First-principles data

| crystal | space group | system | method | remark | result |
|---|---|---|---|---|---|
| Si2GeC | #8 | under 4 GPa pressure | PBEsol | - | density of states N(E) averaged over approximately E_F ± 0.2 eV 0.150 states/eV per atom |
| InAu | #123 | +1% [001] uniaxial strain | PBE | without LO-TO splitting | highest optical phonon frequency at Γ 82 cm-1 |
| ordered IrIn1.25Ga0.75 | #215 | - | MACE-MPA-0 (machine-learned potential) | - | shear modulus (VRH average) 9.84 GPa; VRH-averaged elastic modulus E 28.58 GPa; elastic constant C11 123.9 GPa; elastic constant C12 87.73 GPa; elastic constant C44 6.38 GPa; Poisson's ratio (Voigt–Reuss–Hill average) 0.452 |
| In5P2AsN2 | #8 | - | PBE | doubtful: it includes the strain energy of another functional's geometry | formation energy -0.04 eV per atom |